{"compound": "orthorhombic Y6MnCoSn", "space_group": "Immm, no. 71", "method": "PBE", "enthalpy of formation [eV atom⁻¹]": -0.3}
{"compound": "monoclinic GaAlN2", "space_group": "Pm, no. 6", "method": "MACE-MPA-0 (machine-learned potential)", "enthalpy of formation [eV atom⁻¹]": -0.6}
{"compound": "inverse spinel Cd2SnO4", "space_group": "Imma", "method": "MACE-MPA-0 (machine-learned potential)", "enthalpy of formation [eV atom⁻¹]": -1.5}
{"compound": "monoclinic PtNiGeSi", "space_group": "P21, no. 4", "method": "PBEsol", "enthalpy of formation [eV atom⁻¹]": -0.4}
{"compound": "orthorhombic Al7P3Sb4", "space_group": "Imm2, no. 44", "method": "PET-OMat-S (machine-learned potential)", "enthalpy of formation [eV atom⁻¹]": -0.3}
{"compound": "trigonal TiHfS4", "space_group": "P3m1, no. 156", "method": "PET-OMAD-S+D3(BJ) (machine-learned potential)", "enthalpy of formation [eV atom⁻¹]": -1.6}
{"compound": "SnZnSeTe", "space_group": "Pm", "method": "rVV10", "enthalpy of formation [eV atom⁻¹]": -0.3}
{"compound": "trigonal VW3Se4Te4", "space_group": "P3m1, no. 156", "method": "SevenNet-0 (machine-learned potential)", "remark": "doubtful: it includes the strain energy of another functional's geometry", "enthalpy of formation [eV atom⁻¹]": -0.4}
{"compound": "cubic Na3Mn4Ge4", "space_group": "I-43m, no. 217", "method": "PBE", "enthalpy of formation [eV atom⁻¹]": 0.0}
{"compound": "Ga2NP", "space_group": "P3m1", "method": "MACE-MPA-0 (machine-learned potential)", "enthalpy of formation [eV atom⁻¹]": -0.2}
{"compound": "monoclinic InGa2AlAs4", "space_group": "Cm, no. 8", "method": "MACE-MPA-0 (machine-learned potential)", "enthalpy of formation [eV atom⁻¹]": -0.3}
{"compound": "Zr4Ti3N7", "space_group": "C2/m", "method": "PBEsol", "enthalpy of formation [eV atom⁻¹]": -1.9}
{"compound": "orthorhombic KScTi2O6", "space_group": "Pmm2, no. 25", "method": "PBE", "remark": "doubtful: it includes the strain energy of another functional's geometry", "enthalpy of formation [eV atom⁻¹]": -3.0}
{"compound": "rhombohedral AgPb4Se4S4", "space_group": "R3m, no. 160", "method": "PET-OMAD-S (machine-learned potential)", "enthalpy of formation [eV atom⁻¹]": -0.1}
{"compound": "trigonal Sn2SSe3", "space_group": "P3m1, no. 156", "method": "PBE", "remark": "doubtful: it includes the strain energy of another functional's geometry", "enthalpy of formation [eV atom⁻¹]": 0.0}
{"compound": "orthorhombic PdGe", "method": "PBE", "enthalpy of formation [eV atom⁻¹]": -0.4}
{"compound": "rhombohedral PbAl2HfO6", "space_group": "R32, no. 155", "method": "SevenNet-0 (machine-learned potential)", "enthalpy of formation [eV atom⁻¹]": -2.6}
{"compound": "B2NP", "space_group": "P-3m1", "method": "LDA", "enthalpy of formation [eV atom⁻¹]": 0.9}
{"compound": "orthorhombic MnAlF5", "space_group": "Cmcm, no. 63", "system": "spins ferromagnetic", "method": "LDA", "remark": "doubtful: it includes the strain energy of another functional's geometry", "enthalpy of formation [eV atom⁻¹]": -3.2}
{"compound": "Ca3La3Sn2", "space_group": "Pmmm", "method": "PET-OMat-S (machine-learned potential)", "enthalpy of formation [eV atom⁻¹]": -0.4}
{"compound": "rhombohedral Mg5S4Se", "space_group": "R3m, no. 160", "method": "r2SCAN", "remark": "doubtful: it includes the strain energy of another functional's geometry", "enthalpy of formation [eV atom⁻¹]": -1.6}
{"compound": "trigonal PtOSe", "space_group": "P3m1, no. 156", "method": "LDA", "enthalpy of formation [eV atom⁻¹]": -0.5}
{"compound": "hexagonal Ta2HfSnS4", "space_group": "P-6m2, no. 187", "method": "PET-MAD-S 1.6 (machine-learned potential)", "enthalpy of formation [eV atom⁻¹]": -0.9}
{"compound": "orthorhombic Mg2BiSb3O12", "space_group": "Cmm2, no. 35", "method": "MACE-MPA-0 (machine-learned potential)", "enthalpy of formation [eV atom⁻¹]": -1.8}